Within GLLB-SC, a sheet of InGaSeTe (Cm) (1 layer) is found to have an electron effective mass of 0.23 mₑ.
Within revPBE, the (11-20) GaAlBAs3 surface (P3m1) (5.8 Å thick film) is found to have an electron affinity of 4.10 eV.
Within PBE+D3(BJ), a sheet of 2H-tantalum disulfide (2L) is found to have a mean nearest-neighbor separation of 2.468 Å, a thickness between the outermost atoms of 9.023 Å and a mean spacing of neighbouring layers of 5.884 Å.
Within BLYP, hexagonal diplatinum silicide (remark: doubtful: it includes the strain energy of another functional's geometry) is found to have an enthalpy of formation of -0.43 eV atom⁻¹. In the lab, Pt2Si (I4/mmm) shows a formation enthalpy of -213 kJ/mol (298 K).